Within r2SCAN, the (010) surface of C54 TiGe2 (Fddd) (8.7 Å film) (remark: doubtful: it includes the strain energy of another functional's geometry) is found to have a surface formation energy of 1.31 J m⁻².

Within MACE-MPA-0 (machine-learned potential), a (010)-oriented surface of thortveitite-type manganese(II) pyrovanadate (12.8 Å film) is found to have a surface formation energy of 0.72 J m⁻².

A (110)-oriented surface of L21 Ni₂MnIn (6.3 Å film) was studied in PBEsol, where its surface formation energy equals 1.62 J m⁻².

A (010)-oriented surface of Ga₅AlAs₆ (Cm, no. 8) (18.3 Å film) was studied in SevenNet-0 (machine-learned potential), where its surface formation energy equals 0.54 J m⁻².

A (001)-oriented surface of elemental iron (Fm-3m, no. 225) (6.8 Å film) was studied in PBEsol (remark: doubtful), where its surface formation energy equals 3.71 J m⁻². Experiment gives Fe (Im-3m) a mean surface energy of 2.1 J/m² (generally measured just below the melting point).

A (110)-oriented surface of rock-salt rubidium hydride (12.6 Å film) was studied in PBEsol, where its surface formation energy equals 0.27 J m⁻².

The (001) surface of IrTe2 (Pa-3) (9.8 Å film) was studied in PET-MAD-S 1.6 (machine-learned potential), where its surface formation energy equals 0.32 J m⁻².

The (100) surface of IrO2 (P42/mnm) (6.8 Å film) was studied in PET-OMat-S (machine-learned potential), where its surface formation energy equals 1.79 J m⁻².